Computed values

* KNa2PO3S (Cm, no. 8): r2SCAN shifted to the HSE06 gap direct-transition absorption onset at α = 1 × 10⁴ cm⁻¹ 5.76 eV, calculated onset energy in excess of the band gap Eg 0.35 eV, direct-transition absorption onset at α = 10 × 10⁴ cm⁻¹ 6.62 eV, direct optical absorption coefficient α at λ = 589 nm 0.00 per μm, ideal solar cell efficiency η (thickness L = 0.5 μm, direct absorption) 0.0 %